Calculated properties

Crystal & Space group & Method & Result \\
\hline
LaTi2RuO6 & Cm & DFT (PBE) & density of states within about 0.2 eV of the Fermi energy 0.229 states/eV per atom; spin polarisation near the Fermi level -99.52 %; maximum atom-resolved spin moment 2.635 Bohr magnetons \\
InGa2AlO6 & Cm & SevenNet-0 (machine-learned potential) & ΔH_f -2.07 eV atom⁻¹ \\